DFT results

Rh5Ge3 in Pbam
functional: r2SCAN
E_f: -0.47 eV per atom

Li2AlHO2 in P-3m1
functional: r2SCAN
E_f: -2.14 eV per atom